First-principles data

DFT (r2SCAN) gives a neutral Zn-on-Co antisite (next to 4 Co and 6 Zn) in CaCo5Zn7 (C2) (26-atom cell) a DOS near E_F (about ±0.4 eV) of 0.419 states/eV per atom, a spin polarization around the Fermi energy of -16.99 %, a net spin magnetization integrated over the cell of 12.61 Bohr magnetons and a maximum local spin moment of 1.835 Bohr magnetons.